Calculated properties

r2SCAN+rVV10 gives Pb3MgBr8 (R-3m) an energy offset between the first and second valence bands of 0.00 eV.

r2SCAN+rVV10 predicts that LiAgHg2Br6 (R-3) has an energy offset between the first and second valence bands of 0.00 eV.

r2SCAN+rVV10 gives orthorhombic C₃H₃O₂Br (Cmc2₁, No. 36) an energy offset between the first and second valence bands of 0.53 eV.

r2SCAN+rVV10 gives cubic Rb₂KAsBr₆ (Fm3̄m, No. 225) an energy offset between the first and second valence bands of 0.38 eV.

r2SCAN+rVV10 gives C9H16O5S (P21) an energy offset between the first and second valence bands of 0.00 eV.

r2SCAN+rVV10 predicts that monoclinic CsTl₅Br₆ (C2/m, No. 12) has an energy offset between the first and second valence bands of 0.27 eV.

r²SCAN predicts that orthorhombic Ca₃TeO₄Br₂ (Amm2, No. 38) has an energy offset between the first and second valence bands of 0.31 eV.

r2SCAN+rVV10 predicts that TmAgP2Se6 (P-31c) has an energy offset between the first and second valence bands of 0.00 eV.

r²SCAN predicts that monoclinic Nd₂(CN₂)₃ (neodymium(III) carbodiimide) (C2/m, No. 12) has an energy offset between the first and second valence bands of 0.37 eV.

r2SCAN+rVV10 gives rhombohedral Rb₂YGaCl₆ (R3̄, No. 148) an energy offset between the first and second valence bands of 1.59 eV.

r2SCAN+rVV10 gives C8H8N4S (P-1) an energy offset between the first and second valence bands of 0.38 eV.

r2SCAN+rVV10 gives monoclinic Ca₂PbMgBr₈ (P2/m, No. 10) an energy offset between the first and second valence bands of 0.46 eV.

r2SCAN+rVV10 gives monoclinic C₉H₁₅NO₇ (Cc, No. 9) an energy offset between the first and second valence bands of 0.00 eV.

r2SCAN+rVV10 gives Tl3La2BiSe6 (C2/m) an energy offset between the first and second valence bands of 0.87 eV.

r2SCAN+rVV10 gives FrKI2 (R-3m) an energy offset between the first and second valence bands of 0.00 eV.

r2SCAN+rVV10 predicts that Na2Ca3I8 (C2/m) has an energy offset between the first and second valence bands of 0.02 eV.

r²SCAN predicts that rhombohedral Mg₃AsN (R3̄c, No. 167) has an energy offset between the first and second valence bands of 0.00 eV.

r²SCAN predicts that monoclinic WMn₂P₁₂ (C2/c, No. 15) has an energy offset between the first and second valence bands of 0.06 eV.

r2SCAN+rVV10 predicts that orthorhombic zinc monoantimonide (Pbca, No. 61) has an energy offset between the first and second valence bands of 0.00 eV.

r2SCAN+rVV10 gives K2AgNbS4 (Fddd) an energy offset between the first and second valence bands of 0.00 eV.

r²SCAN gives hexagonal RbAlSiO₄ (P6₃, No. 173) an energy offset between the first and second valence bands of 0.00 eV.

r²SCAN predicts that monoclinic MgTi₂O₅ (magnesium dititanate) (P2₁, No. 4) has an energy offset between the first and second valence bands of 0.02 eV.

r²SCAN predicts that RaSnO3 (Pm-3m) has an energy offset between the first and second valence bands of 0.00 eV.

r2SCAN+rVV10 gives orthorhombic RbGaGeSe₃ (Cmcm, No. 63) an energy offset between the first and second valence bands of 0.78 eV.